First-principles data

r2SCAN meta-GGA run on CuZrTiO5 (space group P2_12_12_1), 300 K finished: median mean free path of heat-carrying phonons = 22 nm, median speed of heat-carrying phonons = 3.3 km s⁻¹, thermal-conductivity-weighted median phonon lifetime = 6.8 ps
r2SCAN+rVV10 run on BaLaAgSe2S (space group Cmcm) (remark: without LO-TO splitting) finished: maximum zone-center phonon frequency (no LO-TO splitting) = 265 cm^-1
HSE06 + spin-orbit coupling run on AlSbO4 (space group Cmmm), electrons finished: peak τ-scaled power factor σS²/τ at 300 K = 2.4 ×10¹⁰ W/(m K² s), peak τ-scaled power factor σS²/τ at 600 K = 6.6 ×10¹⁰ W/(m K² s), peak τ-scaled power factor σS²/τ at 900 K = 12 ×10¹⁰ W/(m K² s)
r2SCAN+rVV10 run on salesite Cu(IO3)(OH), 300 K finished: median speed of heat-carrying phonons along the lowest-κ direction = 1.3 km s⁻¹, median lifetime of heat-carrying phonons along the direction of lowest thermal conductivity = 13 ps